First-principles data

free-standing (110) film of 5 cation layers cut from zinc blende (F-43m) AlN, indices defined for lattice constants 4.4, 4.4, 4.4 Å, nothing adsorbed
functional: HSE06 on r2SCAN+rVV10 geometries
remark: this method missed its lab check; the k-mesh can miss a band edge
IP (bulk VBM, average of both sides): 7.04 eV

amorphous SiO2 with 4.1×10¹⁴ OH/cm², reaction O-H* + SiH(NMe2)3 → O-Si(NMe2)3* + H2 (SiH(NMe2)3 = tris(dimethylamino)silane), 1.45 nm² supercell
functional: r2SCAN+rVV10
remark: one patch of a glass that a learned potential made; the slab has a lower form
lower bound on the imaginary frequency of the transition state: 54 cm-1

cubic BaCd (space group Pm-3m, #221)
functional: r2SCAN + Boltzmann transport with electron-phonon scattering
remark: this method missed its lab check
phonon contribution to the electrical resistivity at 295 K: 25.9 μΩ cm
carrier mean free path of the electrons at 295 K, as the ρλ product over the electron-phonon resistivity: 6.11 nm

reduced-density amorphous InGaZnO4 (ρ = 5.24 g cm⁻³), Ga atom (neighbours O at 1.84, 1.85 and 1.94 Å; H at 1.58 Å; nearest metal Ga at 3.02 Å; 1.58 Å from the defect) at an O vacancy holding one H (charge -1; as H on metal; the missing O was bonded to 2 Ga and 1 Zn; nearest metals Ga at 1.8 Å, Zn at 2.0 Å, Ga at 2.8 Å, Zn at 3.1 Å and Zn at 3.6 Å)
functional: LAK ΔSCF on r2SCAN geometries
remark: not checked against measurements; a learned potential made the glass; it may ionize in a larger cell; metals trap two of the electrons, and in HSE06 such forms are almost never as stable as charge +1; without the cell's charged background, about 0.2 eV higher per unit of positive charge
Ga 2p core-level binding energy shift relative to the Ga average in the defect-free film: 0.24 eV